Computed values

## H2O2 on m-HfO2(-111) bearing 2.3 singly coordinated OH, 2.3 bridging OH and 2.3 molecular H2O per nm², undissociated, 0.76 molecules/nm²
ωB97M-V//r2SCAN+rVV10 results
remark: not checked against measurements
adsorption energy (negative if bound): -1.30 eV

## trisilylamine adsorbed on β-Si3N4(0001) with 6.0 NH2 and 6.0 NH per nm², undissociated, 0.67 molecules/nm²
ωB97M-V//r2SCAN+rVV10 results
remark: not checked against measurements
adsorption energy (negative if bound): -0.55 eV

## Ir(acac)(CO)2 adsorbed on Ir(111) precovered with 5.6 NH per nm², 1.61 nm² cell, acac: acetylacetonate
rev-vdW-DF2 results
remark: this method missed its lab check on clean surfaces; the layer rearranges into a higher form than its reference, and a lower one may exist; the layer has a lower arrangement that the search missed; the search may have missed a lower arrangement of the layer
adsorption energy E_ads (negative = bound): -1.94 eV
ΔE_ads relative to the clean surface (positive = weaker adsorption): 1.05 eV

## SiF2 on clean α-Al2O3(0001), undissociated, 0.73 molecules/nm²
r2SCAN+rVV10 results
remark: not checked against measurements; partly dissociated, with a bond stretched by over 18%; at best metastable, as a reacted form is lower in r2SCAN+rVV10
adsorption energy (negative if bound): -2.10 eV

## Si2Cl6 on the bare (001) surface of TiSi2 in the C54 structure, undissociated, 0.64 molecules/nm²
r2SCAN+rVV10 results
remark: not checked against measurements; partly dissociated, with a bond stretched by over 18%; the thin slab distorts; the surface is metastable, as it has a lower form; at best metastable, as a reacted form is lower in r2SCAN+rVV10; a bond of the surface opens
adsorption energy (negative if bound): -2.60 eV

## SiI4 adsorbate on a clean CoSi2(111) substrate ending in a Si/Co/Si trilayer, undissociated, 0.91 molecules/nm²
r2SCAN+rVV10 results
remark: not checked against measurements; at best metastable, as a reacted form is lower in r2SCAN+rVV10
adsorption energy (negative if bound): -1.63 eV

## Si(100)-(2×1) with one OH and one H on each dimer (OH all on the same side of the row) and adsorbed Co(CO)3(NO), undissociated, 0.85 molecules/nm²
RPBE-D3//r2SCAN+rVV10 results
remark: not checked against measurements; at best metastable, as a reacted form is lower in r2SCAN+rVV10
adsorption energy (negative if bound): -0.38 eV

## adsorbed F atom on CoAl(110) with mixed Al–Co termination
rev-vdW-DF2 results
remark: this method missed its lab check
adsorption energy E_ads (negative = bound): -4.75 eV
formation energy w.r.t. HF(g) + H2(g): -0.86 eV